Simulation summary

orthorhombic AgCuNiSn (space group Pmn21, #31) by MS2 (remark: doubtful: it includes the strain energy of another functional's geometry) → E_f 0.00 eV atom⁻¹
tetragonal WAl (space group P4/mmm, #123) by PET-OMat-S (machine-learned potential) → E_f 0.09 eV atom⁻¹
cubic NaYZr2O6 (space group Fm-3m, #225) by revPBE (remark: doubtful: it includes the strain energy of another functional's geometry) → E_f -2.78 eV atom⁻¹
monoclinic MnNiAs2S6 (space group C2, #5) by rev-vdW-DF2 → E_f -0.30 eV atom⁻¹